First-principles data

Q: What does r²SCAN ΔSCF on r²SCAN+rVV10 geometries give for a surface Ni atom (bonded to 4 Si, and to Cl and W of the adsorbate; 0.2 Å above the adsorbate-free surface's top heavy atom) beside intact adsorbed WCl5 on bare NiSi(010), in the setting Pnma, whose b is the shortest axis (coverage 0.89 per nm²) (remark: its lab check passed, but had no case like this; the thin slab distorts; the surface is metastable, as it has a lower form; its calibration, in a metal, may not carry over; at best metastable, as a reacted form is lower)?
A: The Ni 2p3/2 binding energy (referenced to the Fermi level, calibrated to one measured line) is 852.93 eV.